Calculated properties

ωB97M-V//r²SCAN+rVV10 run on methyl-terminated amorphous SiO2 with residual OH (2.8 Si-CH3 and 1.4 OH per nm²), a model of SiOCH, reaction OH* + FC6H4NH2 → C6H5FN* + H2O, 1.45 nm² of surface per supercell (remark: not checked against measurements; one patch of a glass that a learned potential made; the slab may have a lower form) finished: adsorbed-product state energy with respect to the isolated reactants = -0.30 eV, reaction energy from the separated reactants to the separated products = 0.09 eV, reaction energy for desorption of the gaseous product = 0.40 eV
RPBE on rescaled PBEsol geometries run on titanium(III) nitride (space group Fm-3m, No. 225), (335) slab, unreconstructed vicinal with (111) terraces ending in N, minimum-energy edge termination in PBEsol with chemical potentials halfway between their limits, least coordinated site 3-coordinate N, 0.33 N missing per repeat compared with bulk and terraces (remark: not checked against measurements; a single point with large forces left, so relaxing it would change the energy) finished: surface energy σ (chemical potentials midway between the pure elements' limits) = 2.42 J/m²
HSE06 ΔSCF on r²SCAN+rVV10 geometries run on HfO2(001) (monoclinic, clean surface), F atom (bonded to Hf of the surface; accepting an H bond from O) of reacted HF (split into F (on Hf) and H (on O)), surface concentration Γ = 0.95 nm⁻² (remark: not checked against measurements; the surface is metastable, as it has a lower form; other products may be lower) finished: F 1s binding energy shift relative to F bonded to H in gas-phase HF = -3.88 eV
transition-state theory on optB88-vdW//r²SCAN+rVV10 (no better than guessing on published processes) run on bare TiN(100) vs. amorphous SiO2 (4.1 OH nm⁻²), initial uptake of MoCl5 after the inhibitor butylphosphonic acid (100 Pa; a full layer wherever it stays), partial pressure of the precursor: 10 Pa (remark: r2SCAN+rVV10 missed its lab check on sticking probabilities; first steps on ideal surfaces, not a film's selectivity; one patch of a glass that a learned potential made; the slab has a lower form; this approach missed its lab check on selectivity; uptake on SiO2 is rough; uptake on TiN(100) is rough) finished: log10 of the uptake rate ratio, TiN(100) versus SiO2, 250 °C = -51.9, log10 of the uptake rate ratio, TiN(100) versus SiO2, 400 °C = -40.7, log10 of the uptake rate ratio, TiN(100) versus SiO2, 550 °C = -33.6
ωB97M-V//ωB97X-D3(BJ) run on gaseous Rh(C5Me5)(CO), name: carbonyl(pentamethylcyclopentadienyl)rhodium finished: Rh 4d component of the MO hosting the attached electron after geometry relaxation of the anion = 40 %, C 2p component of the MO hosting the attached electron after geometry relaxation of the anion = 32 %, Rh 5s component of the MO hosting the attached electron after geometry relaxation of the anion = 18 %, excess-electron orbital RMS radius (optimised anion) = 2.0 Å
r²SCAN ΔSCF on r²SCAN+rVV10 geometries run on bare amorphous InGaZnO4, surface Ga atom (bonded to 4 O, and to O of the adsorbate; 2.2 Å below the adsorbate-free surface's top heavy atom) beside intact adsorbed MoO2Cl2, coverage 0.86 per nm² (remark: its lab check passed, but had no case like this; one small patch, and a learned potential made the glass; partly dissociated, with a bond stretched by over 18%; at best metastable, as a reacted form is lower) finished: ΔE_B(Ga 2p3/2) relative to the substrate line = 0.60 eV, initial-state component of the Ga 2p3/2 binding energy shift with respect to the substrate line = 0.36 eV, final-state contribution to the Ga 2p3/2 core-level shift relative to the substrate peak = 0.24 eV
ωB97X-D3(BJ) run on gaseous AsH3, name: arsine finished: Hirshfeld charge on As = 0.05 e, Hirshfeld charge on each H atom = -0.02 e
scalar-relativistic PBE0 run on an isolated pair of neutral Ru and Au atoms, lowest electronic state found, head-on collision, by centre-of-mass energy (remark: not checked against measurements) finished: minimum interatomic separation R_min in a collision at 1000 eV = 0.738 Å, minimum interatomic separation R_min in a collision at 3000 eV = 0.541 Å
optB88-vdW//rev-vdW-DF2 run on SiBr2I2* → SiBrI2* + Br* on the Si-terminated Mo3Si(110) surface (remark: not checked against measurements) finished: reaction energy for separately adsorbed reactants and products = -0.45 eV
harmonic transition-state theory on optB88-vdW//rev-vdW-DF2 run on the reaction SiHCl* → SiH* + Cl* on Ru(0001) (remark: the same calculation in rev-vdW-DF2 missed its lab check on barriers; the barrier may be far too high, as the path may not begin at the reactant's lowest pose) finished: log10 of the forward rate constant in s⁻¹ at 200 °C = 9.0, log10 of the forward rate constant in s⁻¹ at 300 °C = 9.6, log10 of the forward rate constant in s⁻¹ at 400 °C = 10.1, common logarithm of the rate constant of the back reaction in s⁻¹ per site, at 300 °C and unit coverages = 6.2
RPBE on rescaled r²SCAN geometries run on osmium (space group P63/mmc, No. 194), interstitial H diffusion (remark: the same calculation in r2SCAN missed its lab check on activation energies) finished: migration energy for three-dimensional diffusion excluding zero-point energy = 0.68 eV, migration energy E_m for three-dimensional diffusion including r2SCAN ZPE = 0.75 eV
ωB97M-V/SMD//B3LYP-D4 run on rupture of the Si–N linkage upon OH⁻ attack on Si(OH)3–NHSiH3 (a molecular model of silicon nitride) in aqueous media, explicit solvation by 3 further H2O, 1 mol dm⁻³ etchant, by an associative mechanism (remark: this method missed its lab check) finished: free energy of the product complex with respect to the isolated reactants at 25 °C = -36.5 kJ/mol